DFT results

At the DD-PBE0 level, O interstitial in low-density amorphous InGaZnO4 (5.24 g/cm³) (at a site where it rests at charge 0 as a peroxide ion, with O bonded to Ga at 1.93 Å, In at 2.14 Å, and O bonded to In at 2.24 Å, Zn at 2.31 Å, In at 2.31 Å) (remark: a learned potential made the glass; not checked against measurements, and a related check on crystals missed; a single hole may be bound too weakly; one site in one model) shows a charge-state transition level (−1/0) under the CBM of 1.01 eV, a charge-state transition level (−2/−1) under the CBM of 1.51 eV, a charge-state transition level (−1/0) referenced to the VBM of 2.66 eV and a charge-state transition level (−2/−1) referenced to the VBM of 2.15 eV.